Calculated properties

Formula; Functional; Remark; Result; observed
Pt(111) [Fm-3m]/MoS₂(0001) [P6₃/mmc] stack; r2SCAN+rVV10 with HSE06 band edges; this method failed a lab check: a barrier's change between two metals on one substrate; "Schottky barrier Φn 0.836 eV; Schottky barrier Φp 0.610 eV"; Pt on MoS2: Schottky barrier for electrons = 0.22 eV (exfoliated flake, low-temperature transistor I-V)
LaTe(100) [Fm-3m]/CdCN₂(01-12) [R-3m] stack; r2SCAN+rVV10 with HSE06 band edges; this method failed a lab check: a barrier's change between two metals on one substrate; "Schottky barrier Φn 0.930 eV; Schottky barrier Φp 2.67 eV"; -
NbN(10-10) [P-6m2]/Gd₂O₃(110) [Ia-3] stack; r2SCAN+rVV10 with HSE06 band edges; "this method failed a lab check: a barrier's change between two metals on one substrate; 4f levels left out"; "Schottky barrier Φn 2.21 eV; Schottky barrier Φp 3.18 eV"; -
P4/mbm Nb3B2(100) on P63/mmc BN(0001); r2SCAN+rVV10 with HSE06 band edges; this method failed a lab check: a barrier's change between two metals on one substrate; "Schottky barrier Φn 1.82 eV; Schottky barrier Φp 3.70 eV"; -
Re(0001) [P6₃/mmc]/CaSnO₃(0001) [R-3] stack; r2SCAN+rVV10 with HSE06 band edges; this method failed a lab check: a barrier's change between two metals on one substrate; "Schottky barrier Φn -0.157 eV; Schottky barrier Φp 4.96 eV"; -
Cu(100) [Fm-3m]/Ba₂ZnO₃(001) [C2/c] stack; r2SCAN+rVV10 with HSE06 band edges; this method failed a lab check: a barrier's change between two metals on one substrate; "Schottky barrier Φn 1.63 eV; Schottky barrier Φp 2.84 eV"; -
Na(110) [Im-3m]/GdTaO₄(001) [P2/c] stack; r2SCAN+rVV10 with HSE06 band edges; "this method failed a lab check: a barrier's change between two metals on one substrate; 4f levels left out"; "Schottky barrier Φn 0.399 eV; Schottky barrier Φp 5.20 eV"; -
SnO₂(110)–Rh(111) interface; r2SCAN+rVV10 with HSE06 band edges; -; Schottky barrier Φn 0.151 eV; -